single Co_N substitution 2.1 Å below the (100) surface of TiN by rev-vdW-DF2 (remark: a lower state may have been missed; a lower magnetic state may have been missed) -> vertical position of Co above the clean surface's outermost atoms -1.96 Å, Co offset from the lattice site 0.18 Å, r(Co–nearest Ti) 2.15 Å, Bader charge of the cobalt atom -1.23 e, change in the slab's magnetic moment 0.0 μB, maximum host-atom displacement 0.36 Å